compound & system & theory & remark & result \\
\hline
gas-phase dissociative ionization e⁻ + GeMe3F → GeMe3 + F⁺ + 2 e⁻ & - & B2GP-PLYP-D3(BJ)//ωB97X-D3(BJ) & not checked against measurements & thermochemical threshold energy at 0 K 23.13 eV \\
bare Cu(100) slab & MoF6 adsorbed, 1.01 nm² supercell & r²SCAN+rVV10 & - & molecular adsorption energy (negative if bound) -1.97 eV \\
amorphous InGaZnO4 of low density (5.53 g/cm³) & O atom (of a hydroxyl; neighbours In at 2.13 Å (which has 4 O), In at 2.25 Å (6 O), In at 2.40 Å (6 O); H at 0.978 Å; 0.98 Å from the defect) at an O vacancy holding two H (charge +2; as one H on metal and a hydroxyl; the missing O was bonded to 2 In and 2 Zn; nearest metals In at 1.9 Å, In at 2.1 Å, Zn at 2.4 Å, Zn at 3.1 Å and Ga at 3.6 Å) & r2SCAN & not checked against measurements; a learned potential made the glass; without the cell's charged background, about 0.2 eV higher per unit of positive charge; with the core hole its sign may differ & initial-state O 1s binding-energy shift (relative to its element's mean in the defect-free film) 1.26 eV; initial-state O 1s binding-energy shift (relative to the same atom without the defect) 1.87 eV \\
gas-phase dissociative ionization e⁻ + SiMe2(NHSiMe3) → SiMe2 + NHSiMe3⁺ (rearranged) + 2 e⁻ & - & B2GP-PLYP-D3(BJ)//ωB97X-D3(BJ) & not checked against measurements & thermochemical threshold energy at 0 K 9.39 eV \\